Computed values

With r2SCAN with HSE06 band edges, we obtain for F on Te's site in Nb3Sb2Te5 (I-43m) (site 12d at 0.25 0.5 0) (remark: further charges may be stable) an unpaired electron count at charge +1 of 0.00, an unpaired electron count at charge 0 of 1 and an unpaired electron count at charge -1 of 0.00.
With HSE06, we obtain for a vacancy on the Br sublattice in C21H14BrClN2 (P-1, no. 2) an ε(0/−1) − E_v of 3.14 eV and an E_c − ε(0/−1) of 0.88 eV.
Calculations on an AgIrSbO6(10-10) slab (P-31c, no. 163) (terminated by half a layer of Ag2O4 over IrSb) with r2SCAN yield a displacement of surface silver atoms away from the middle of the slab of -0.16 Å.
With r2SCAN, we obtain for the (100) surface of W3NiB3 (Cmcm) (ending in W3NiB3 over W3NiB3) an electron work function of 4.63 eV.
Calculations on an Y6WO12(0001) slab (R-3, no. 148) (terminated by 3 O over 3 O and 3 Y, from the bulk band edges) with r2SCAN yield an ionization potential of 6.33 eV.
With r2SCAN, we obtain for TiNbC (P3m1, no. 156) a net magnetization of 0.23 Bohr magnetons per atom.
With r2SCAN with HSE06 band edges, we obtain for a C-for-O substitution in tetragonal ErPO4 (remark: further charges may be stable) an emission FWHM at 300 K for hole capture in charge state -1 of 0.73 eV.
With r2SCAN, we obtain for a Fe5Ge(10-10) slab (P-3m1, no. 164) (terminated by 2 Fe over FeGe) a directionally averaged tensile surface stress of 1.0 N/m.